Calculated properties

Be2VN3 (P1) | r2SCAN | mean atomic volume: 8.7 Å³/atom